Computed values

Crystal & System & Functional & Remark & Desorption energy E_des of the volatile product [eV] \\
\hline
SiO2(101) surface in the α-cristobalite phase with a silanol number of 4.9 OH/nm² (single silanols) & etch step (*NH)2(*O)SiF + HF(g) + HF(g) → (*NH)2SiF2 + *OH + HF(g) (HF breaking the Si-O back bond, with a second HF as the proton's relay; NH in place of two of the site's O neighbours), 1.63 nm² slab model & rev-vdW-DF2//r2SCAN+rVV10 & not checked against measurements; a better way to the gas may need less & 0.49 \\